DFT results

RPBE run on Cl substituting for Si at the (131) twin boundary in C54 TiSi2, 1.37 solute atoms per nm², with a the shortest axis and c the longest (remark: not checked against measurements) finished: energy of segregation from the same kind of site in bulk TiSi2 to the most stable site (negative if bound) = -0.37 eV